Computed values

r2SCAN with HSE06 band edges run on SrTeO4 (Pbcn), interstitial O (remark: further charges may be stable) finished: E_ZPL (electron capture, initial charge +1) = 2.48 eV, relaxation energy E_rel (electron capture, initial charge +1) = 1.38 eV, emission peak energy for radiative electron capture in charge state +1 = 1.10 eV, luminescence band width at 300 K for capture of an electron by the defect with charge +1 = 0.78 eV
r2SCAN+rVV10 with HSE06 band edges run on anti-Ruddlesden-Popper Ca4Sb2O, Sb on the O site (remark: further charges may be stable) finished: E_ZPL (electron capture, initial charge 0) = 1.04 eV, relaxation energy E_rel (electron capture, initial charge 0) = 0.20 eV, emission peak energy for radiative electron capture in charge state 0 = 0.84 eV, luminescence band width at 300 K for capture of an electron by the defect with charge 0 = 0.24 eV
r2SCAN with HSE06 band edges run on BaCu2O2 (I4_1/amd), O vacancy (remark: further charges may be stable) finished: E_ZPL (electron capture, initial charge +1) = 1.69 eV, relaxation energy E_rel (electron capture, initial charge +1) = 0.42 eV, mean phonon energy Eph for capture of an electron by the +1 charge state = 27 meV, Huang–Rhys factor (lower bound) for electron capture in the +1 charge state = 15.5, classical electron capture barrier for charge state +1 = 0.97 eV, emission peak energy for radiative electron capture in charge state +1 = 1.27 eV
r2SCAN with HSE06 band edges run on CdSiP2 chalcopyrite, Si self-interstitial (remark: further charges may be stable) finished: E_ZPL (electron capture, initial charge +1) = 1.27 eV, relaxation energy E_rel (electron capture, initial charge +1) = 1.19 eV